Calculated properties

(0001)-oriented Co coated with Co by thermal ALD (CoCp2, then O2), doses: 10 Pa for 2 s then 100 Pa for 10 s, with 5 s purges / a mean-field microkinetic model on rev-vdW-DF2 (worse than guessing on published processes) (remark: this model missed its lab check; the growth of metal is probably false, as such processes give oxides; may miss an oxide, with no Hubbard U; the model has no sink for the precursor's carbon, so any that stays limits growth; no sign that the precursor is stable; rests on which adsorbates are assumed to crowd each other; the precursor may go on decomposing, so the real window may end far lower; the film may be impure) / highest temperature of the ALD window (scanned from 50 to 400 °C): 400 °C